Simulation summary

Crystal	Space group	Functional	Remark	Result
KNaTeO3·3H2O	#159	DFT (r2SCAN)	-	barrier height for polarisation switching, upper bound 470 meV per atom; upper bound on the polar well depth 114 meV per atom; intrinsic coercive field E_c (upper bound) 479 MV/cm; energy difference ΔE (non-polar reference minus polar structure) 114 meV per atom
InGaSnF6	#156	r2SCAN+rVV10	-	barrier height for polarisation switching, upper bound 299 meV per atom; upper bound on the polar well depth 299 meV per atom; intrinsic coercive field E_c (upper bound) 64.5 MV/cm; energy difference ΔE (non-polar reference minus polar structure) 299 meV per atom
KSbB2O6	#9	DFT (r2SCAN)	-	barrier height for polarisation switching, upper bound 551 meV per atom; intrinsic coercive field E_c (upper bound) 281 MV/cm; energy difference ΔE (non-polar reference minus polar structure) 453 meV per atom
PbTiO4	I41md	DFT (r2SCAN)	-	barrier height for polarisation switching, upper bound 198 meV per atom; upper bound on the polar well depth 112 meV per atom; intrinsic coercive field E_c (upper bound) 60.0 MV/cm; energy difference ΔE (non-polar reference minus polar structure) 112 meV per atom
Cd2BeO3	#36	DFT (r2SCAN)	-	barrier height for polarisation switching, upper bound 74.5 meV per atom; upper bound on the polar well depth 74.5 meV per atom; energy difference ΔE (non-polar reference minus polar structure) 74.5 meV per atom
Ca3Lu4O9	#146	DFT (r2SCAN)	-	barrier height for polarisation switching, upper bound 73.9 meV per atom; upper bound on the polar well depth 18.5 meV per atom; intrinsic coercive field E_c (upper bound) 77.3 MV/cm; energy difference ΔE (non-polar reference minus polar structure) 73.9 meV per atom
BaAgB9O15	#161	DFT (r2SCAN)	-	barrier height for polarisation switching, upper bound 3.6 meV per atom; upper bound on the polar well depth 3.6 meV per atom; intrinsic coercive field E_c (upper bound) 7.4 MV/cm; energy difference ΔE (non-polar reference minus polar structure) 3.6 meV per atom
CuCrSe2	#160	DFT (r2SCAN)	-	barrier height for polarisation switching, upper bound 211 meV per atom; upper bound on the polar well depth 67.9 meV per atom; intrinsic coercive field E_c (upper bound) 286 MV/cm; energy difference ΔE (non-polar reference minus polar structure) 67.9 meV per atom
Ba2WO3F4	#9	DFT (r2SCAN)	-	barrier height for polarisation switching, upper bound 78.7 meV per atom; upper bound on the polar well depth 64.9 meV per atom; intrinsic coercive field E_c (upper bound) 56.2 MV/cm; energy difference ΔE (non-polar reference minus polar structure) 64.9 meV per atom
BaS3O9	#4	DFT (r2SCAN)	-	barrier height for polarisation switching, upper bound 134 meV per atom; upper bound on the polar well depth 128 meV per atom; energy difference ΔE (non-polar reference minus polar structure) 128 meV per atom
Cs2CdV2O6Cl2	#8	DFT (r2SCAN)	-	barrier height for polarisation switching, upper bound 402 meV per atom; intrinsic coercive field E_c (upper bound) 105 MV/cm; energy difference ΔE (non-polar reference minus polar structure) 402 meV per atom
Y4MnOS6	#186	DFT (r2SCAN)	-	barrier height for polarisation switching, upper bound 202 meV per atom; upper bound on the polar well depth 202 meV per atom; intrinsic coercive field E_c (upper bound) 172 MV/cm; energy difference ΔE (non-polar reference minus polar structure) 202 meV per atom
Tb3GaO6	#36	DFT (r2SCAN)	4f levels left out	barrier height for polarisation switching, upper bound 226 meV per atom; upper bound on the polar well depth 226 meV per atom; intrinsic coercive field E_c (upper bound) 191 MV/cm; energy difference ΔE (non-polar reference minus polar structure) 226 meV per atom
Ba2Si5N8	Pmn21	DFT (r2SCAN)	-	barrier height for polarisation switching, upper bound 270 meV per atom; upper bound on the polar well depth 238 meV per atom; intrinsic coercive field E_c (upper bound) 97.7 MV/cm; energy difference ΔE (non-polar reference minus polar structure) 270 meV per atom
BiMgO2F	#99	DFT (r2SCAN)	-	barrier height for polarisation switching, upper bound 321 meV per atom; intrinsic coercive field E_c (upper bound) 52.2 MV/cm; energy difference ΔE (non-polar reference minus polar structure) 321 meV per atom
BiTeO4	#9	DFT (r2SCAN)	-	barrier height for polarisation switching, upper bound 373 meV per atom; upper bound on the polar well depth 235 meV per atom; intrinsic coercive field E_c (upper bound) 188 MV/cm; energy difference ΔE (non-polar reference minus polar structure) 235 meV per atom
LaGaO2S	#99	DFT (r2SCAN)	-	barrier height for polarisation switching, upper bound 390 meV per atom; intrinsic coercive field E_c (upper bound) 54.5 MV/cm; energy difference ΔE (non-polar reference minus polar structure) 390 meV per atom
Cu2O3	Fdd2	DFT (r2SCAN)	-	barrier height for polarisation switching, upper bound 86.3 meV per atom; upper bound on the polar well depth 33.7 meV per atom; energy difference ΔE (non-polar reference minus polar structure) 33.7 meV per atom
Mg2InPN4	#31	DFT (r2SCAN)	-	barrier height for polarisation switching, upper bound 352 meV per atom; intrinsic coercive field E_c (upper bound) 64.7 MV/cm; energy difference ΔE (non-polar reference minus polar structure) 352 meV per atom
Al3CrO6	#7	r2SCAN+U	-	barrier height for polarisation switching, upper bound 217 meV per atom; upper bound on the polar well depth 217 meV per atom; intrinsic coercive field E_c (upper bound) 53.4 MV/cm; energy difference ΔE (non-polar reference minus polar structure) 217 meV per atom
InGaSiF6	P3m1	DFT (r2SCAN)	-	barrier height for polarisation switching, upper bound 578 meV per atom; upper bound on the polar well depth 41.1 meV per atom; intrinsic coercive field E_c (upper bound) 138 MV/cm; energy difference ΔE (non-polar reference minus polar structure) 578 meV per atom
SrY4Si3O13	#173	DFT (r2SCAN)	-	barrier height for polarisation switching, upper bound 150 meV per atom; upper bound on the polar well depth 133 meV per atom; energy difference ΔE (non-polar reference minus polar structure) 133 meV per atom
Nd3GaO6	#36	DFT (r2SCAN)	4f levels left out	barrier height for polarisation switching, upper bound 246 meV per atom; upper bound on the polar well depth 246 meV per atom; intrinsic coercive field E_c (upper bound) 171 MV/cm; energy difference ΔE (non-polar reference minus polar structure) 246 meV per atom
Ag2SbBS4	#31	DFT (r2SCAN)	-	barrier height for polarisation switching, upper bound 106 meV per atom; upper bound on the polar well depth 106 meV per atom; intrinsic coercive field E_c (upper bound) 28.6 MV/cm; energy difference ΔE (non-polar reference minus polar structure) 106 meV per atom